{"compound": "SiGe2C2", "space_group": "Cm", "method": "r2SCAN meta-GGA", "electronic DOS in a window of about ±0.4 eV centered on the Fermi energy [states/eV per atom]": 0.106}
{"compound": "MoN", "space_group": "P63/mmc", "system": "(11-20) surface, 4.2 Å film", "method": "DFT-LDA", "electronic DOS in a window of about ±0.2 eV centered on the Fermi energy [states/eV per atom]": 0.470}
{"compound": "CuZnAl4", "space_group": "I422", "method": "PET-OMAD-S (machine-learned potential)", "shear modulus (VRH average) [GPa]": 35.61, "Hill-averaged Young's modulus [GPa]": 94.39, "C11 [GPa]": 143.8, "C12 [GPa]": 57.39, "C13 [GPa]": 65.39, "C33 [GPa]": 146.6}
{"compound": "GeMn6NdSi5", "space_group": "P6mm, No. 183", "method": "GGA-PBE", "remark": "doubtful", "electronic DOS in a window of about ±0.4 eV centered on the Fermi energy [states/eV per atom]": 1.110}
{"compound": "barium zirconate (BaZrO3)", "space_group": "P4/mmm, No. 123", "system": "under +1.5% of biaxial strain in the (001) plane", "method": "GGA-PBE", "lattice constant a [Å]": 4.300, "cell length c [Å]": 4.196}
{"compound": "(11-20)-oriented Ge2Si3Sn surface", "space_group": "P3m1, No. 156", "system": "4.0 Å film, hydrogen-capped", "method": "GGA-PBEsol", "valence band maximum below the vacuum level [eV]": 4.97}
{"compound": "HfO4Sn", "space_group": "I41md, No. 109", "method": "MACE-MPA-0 (machine-learned potential)", "E_f [eV/atom]": -2.73}
{"compound": "MgZnGe2O6", "space_group": "R3", "method": "RPBE", "computed largest energy gap near the Fermi level [eV]": 2.820, "computed HOMO-LUMO gap [eV]": 2.820}
{"compound": "BaNi2P2", "space_group": "I4/mmm", "method": "MACE-MPA-0 (machine-learned potential)", "average volume per atom [Å³ per atom]": 18.7}
{"compound": "TaW4Y", "space_group": "F-43m, No. 216", "system": "Nb-on-Ta substitution, 1 in 4", "method": "GGA-PBEsol", "lattice constant a [Å]": 7.586, "average distance from the impurity site to the 16 nearest atoms [Å]": 3.182, "per-atom volume change ΔV/V_0 [%]": 0.086}
{"compound": "CdLiPd5Pt", "space_group": "P4/mmm, No. 123", "method": "GGA-PBEsol", "lattice constant a [Å]": 3.912, "cell length c [Å]": 7.689, "mass density [g/cm^3]": 11.94, "avg. NN distance r_NN [Å]": 2.702, "mean bond length at the Pt site for 12-fold coordination [Å]": 2.710, "mean bond length at the Pd site for 12-fold coordination [Å]": 2.759}
{"compound": "SSe7Sn3Zr", "space_group": "Cm, No. 8", "method": "r2SCAN+D3(BJ)", "mean bond length at the Se site for 3-fold coordination [Å]": 2.712, "mean bond length at the S site for 3-fold coordination [Å]": 2.606}
{"compound": "Ga5InN6", "space_group": "Pm, No. 6", "system": "neutral vacancy on the Ga sublattice (site 2 of 5), 24-atom cell, from the pure elements", "method": "DFT-LDA", "remark": "doubtful: it includes the strain energy of another functional's geometry", "defect formation energy [eV]": 7.76}
{"compound": "scandium aluminate (ScAlO3)", "space_group": "R3c, No. 161", "system": "Pb-on-Al substitution, 25% Pb", "method": "GGA-PBE", "total spin moment per cell [Bohr magnetons]": 0.995, "highest spin moment of any atom [Bohr magnetons]": 0.246}
{"compound": "Ba2LaO6Ta", "space_group": "C2/m, No. 12", "method": "GGA-PBEsol", "E_f [eV/atom]": -3.17}
{"compound": "silica (SiO2)", "space_group": "I-4, No. 82", "system": "neutral vacancy on the O sublattice (site 1 of 2), 36-atom cell, O-rich", "method": "SevenNet-l3i5 (machine-learned potential)", "remark": "doubtful", "defect formation energy [eV]": 5.26}